- gaseous Co(acac)(C4H6)⁺, quartet, cation of: (acetylacetonato)(butadiene)cobalt: r2SCAN-D4//ωB97X-D3(BJ) (remark: a ground state's spin is unsure) electronic energy of the doublet relative to the quartet -0.31 eV
- gaseous Cr(CO)4(OH2)⁺, quartet, cation of: aquatetracarbonylchromium: PBE0-D3(BJ)//ωB97X-D3(BJ) (remark: a ground state's spin is unsure) electronic energy of the doublet relative to the quartet 0.16 eV, sextet–quartet electronic energy gap, E(sextet) − E(quartet) 0.64 eV